When an O atom (bonded to 1 Ga and 3 Zn; to 2 In and 2 Zn without the defect; 3.76 Å from the defect) at interstitial H (charge -1; as a hydroxyl; nearest metals In at 2.5 Å, In at 2.6 Å, In at 2.8 Å, Zn at 2.8 Å and Ga at 3.0 Å) in non-crystalline In–Ga–Zn oxide with [In]:[Ga]:[Zn] = 1:1:2 is calculated with r²SCAN (remark: such values missed their lab check; a learned potential made the glass; metals trap two of the electrons, and in HSE06 such forms are almost never as stable as charge +1; includes a lasting rearrangement of the glass), the ¹⁷O C_Q is -2.61 MHz and the EFG asymmetry parameter η is 0.52.
When an O atom (bonded to 1 In, 1 Ga and 2 Zn; 2.85 Å from the defect) (the higher in coupling of 2 such) at an O vacancy (charge 0; the missing O was bonded to 1 Ga and 2 Zn; nearest metals Ga at 1.5 Å, Zn at 1.7 Å, Zn at 1.7 Å, Zn at 3.4 Å and Zn at 3.4 Å) in amorphous In-Ga-Zn oxide (In:Ga:Zn = 1:1:4) is calculated with HSE06 on r2SCAN geometries (remark: such values missed their lab check; a learned potential made the glass), the ¹⁷O C_Q is 3.22 MHz.
We ran LAK on r2SCAN geometries on an O atom (bonded to 2 In and 1 Ga; 3.28 Å from the defect) at an O vacancy (charge +2; the missing O was bonded to 2 In, 1 Ga and 1 Zn; nearest metals In at 2.3 Å, Zn at 2.5 Å, In at 3.0 Å, Ga at 3.3 Å and Ga at 3.4 Å) in amorphous InGaZnO$_{4}$ quenched at 270 K/ps (remark: such values missed their lab check; a learned potential made the glass; includes a lasting rearrangement of the glass) and found that its ¹⁷O C_Q is 5.22 MHz.
We ran HSE06 on r2SCAN geometries on an O atom (bonded to 1 In and 2 Ga; 2.70 Å from the defect) at interstitial H (charge -1; as a hydroxyl; nearest metals Ga at 2.3 Å, In at 2.6 Å, In at 2.7 Å, Ga at 2.7 Å and In at 2.9 Å) in non-crystalline In–Ga–Zn oxide with [In]:[Ga]:[Zn] = 2:2:1 (remark: such values missed their lab check; a learned potential made the glass; the structure isn't a minimum in HSE06; metals trap two of the electrons, and in HSE06 such forms are almost never as stable as charge +1) and found that its ¹⁷O C_Q is 5.33 MHz.